Computed values

Cu4BaAs2 [#166], free holes | r2SCAN + SOC (remark: The undoped crystal's own electrons and holes change the coefficient by 10 μV/K or more up to 10²¹ per cm³ at 300 K, up to 10²¹ at 600 K and up to 10²¹ at 900 K, and the second set's often at heavier doping and lower temperature too. Those values, of which some even have their sign reversed, hang on the overlap, and on giving electrons and holes the same relaxation time. r2SCAN can close a real gap) | maximum power factor per unit relaxation time (PF/τ) at room temperature: 0.26 ×10¹⁰ W/(m K² s) | maximum power factor per unit relaxation time (PF/τ) at 600 K: 0.35 ×10¹⁰ W/(m K² s) | maximum power factor per unit relaxation time (PF/τ) at 900 K: 0.50 ×10¹⁰ W/(m K² s)
CdMg4Te5 [#156], electron transport | r2SCAN + SOC | maximum power factor per unit relaxation time (PF/τ) at room temperature: 1.5 ×10¹⁰ W/(m K² s) | maximum power factor per unit relaxation time (PF/τ) at 600 K: 3.7 ×10¹⁰ W/(m K² s)
MoWSe4 [#164], free holes | HSE06 + SOC | maximum power factor per unit relaxation time (PF/τ) at room temperature: 6.5 ×10¹⁰ W/(m K² s) | maximum power factor per unit relaxation time (PF/τ) at 600 K: 13 ×10¹⁰ W/(m K² s) | maximum power factor per unit relaxation time (PF/τ) at 900 K: 23 ×10¹⁰ W/(m K² s)
CaBaO2 [#62], electron transport | HSE06 + SOC | maximum power factor per unit relaxation time (PF/τ) at room temperature: 3.6 ×10¹⁰ W/(m K² s) | maximum power factor per unit relaxation time (PF/τ) at 600 K: 11 ×10¹⁰ W/(m K² s) | maximum power factor per unit relaxation time (PF/τ) at 900 K: 24 ×10¹⁰ W/(m K² s)